hexagonal La2Cu2I [P-6m2], constrained to the La2Ni2I lattice / r2SCAN / resistivity ρ at 300 K: 107.4 μΩ·cm